First-principles data

- WMoSSe3 in R3m, neutral missing tungsten atom, simulation box of 24 atoms: rVV10 (remark: doubtful: the moment doesn't fit the electron count, so bands are partly filled on this k-mesh) net spin moment of the cell 0.750 μB, largest spin moment on one atom 0.099 μB
- HfTi3Pt18In2 in I4mm: OFR2 density of states within about 0.4 eV of the Fermi level 0.413 states/eV per atom
- In2Ga4P3As3 in P1, neutral missing gallium atom (next to 1 As and 3 P), simulation box of 24 atoms: r²SCAN mean outward shift of the defect site's first shell of neighbours -0.407 Å, largest shift of a host atom 1.347 Å
- rock salt InAs in Fm-3m: r²SCAN+SOC density of states within about 0.2 eV of the Fermi level 0.537 states/eV per atom, mean Fermi velocity 7.718 10⁵ m/s
- RhCo4 in P-6m2: LDA density of states within about 0.4 eV of the Fermi level 1.243 states/eV per atom, spin polarisation near the Fermi level -21.00 %, largest spin moment on one atom 1.726 μB
- Zr4FeNiAs2 in Pm: GGA-PBEsol density of states within about 0.4 eV of the Fermi level 0.808 states/eV per atom
- La4MnOSe6 in P6_3mc, strontium atom occupying a lanthanum lattice site (site 1 of 2), 1 of 8 replaced: PBEsol+SOC net spin moment of the cell 9.013 μB, largest spin moment on one atom 4.118 μB, largest orbital moment on one atom, in size 0.026 μB
- PdRhSe3 in R-3, neutral missing rhodium atom, simulation box of 30 atoms: GGA-PBEsol density of states within about 0.4 eV of the Fermi level 0.528 states/eV per atom
- YAgAl in P31m, magnesium atom occupying a silver lattice site (next to 6 Al and 3 Y), 1 of 9 replaced: r²SCAN+rVV10 substitution energy 0.83 eV
- Zr6Ga2Al in P-62m, (10-10) surface, 13.0 Å thick: GGA-PBEsol work function 3.78 eV
- CrZnSF5 in P1, neutral F vacancy (site 8 of 10), 32-atom cell, from the pure elements: HSE06 (remark: doubtful: a label or description may not fit the structure that was computed) defect formation energy 2.40 eV
- Sc4BBr3Cl2 in P-1, iodine atom occupying a bromine lattice site (site 1 of 2), 1 of 9 replaced: HSE06 density of states within about 0.4 eV of the Fermi level 0.300 states/eV per atom
- VFe4AlSi2 in R-3m, (11-20) surface, 7.8 Å thick: WC (remark: doubtful) computed band gap 0.00 eV
- chalcopyrite ZnSnP2, rhodium atom occupying a zinc lattice site, 1 of 10 replaced: r²SCAN+D3(BJ) substitution energy 1.27 eV
- Co2Ge3O8 in C2/m, (110) surface, 14.7 Å thick: r²SCAN+rVV10 largest spin moment on one atom 2.602 μB
- Eu2CN2Cl2 in C2/m, (010) surface, 10.3 Å thick: HSE12 computed band gap 3.06 eV
- HfFe4Ge6 in I-42m: HISS computed smallest direct gap 1.080 eV, hole mass (harmonic mean over directions) 0.949 m_e
- weberite-type Na2Te2O7, magnesium atom occupying a sodium lattice site (site 1 of 2), 1 of 8 replaced: r²SCAN+D3(BJ) substitution energy -1.34 eV
- Ag5Cu in Amm2, (010) surface, 7.0 Å thick: r²SCAN work function 4.19 eV
- Nb2Se in C2/m, (100) surface, 13.9 Å film: HSE06 (remark: doubtful: it includes the strain energy of another functional's geometry) surface energy 0.97 J/m2
- Cu2In in Cmcm, neutral copper on the indium site, simulation box of 36 atoms: HSE06 density of states within about 0.4 eV of the Fermi level 0.228 states/eV per atom
- YPtZnAl2 in I4mm, (100) surface, 6.1 Å thick: HSE06 (remark: doubtful: it includes the strain energy of another functional's geometry) surface energy 1.47 J/m2
- SrLaIr in P3m1, cerium atom occupying a lanthanum lattice site, 1 of 9 replaced: HSE06 density of states within about 0.4 eV of the Fermi level 0.472 states/eV per atom
- Pd4Au3Al in I4/mmm, (100) surface, 8.2 Å thick: r²SCAN (remark: doubtful) density of states within about 0.2 eV of the Fermi level 0.240 states/eV per atom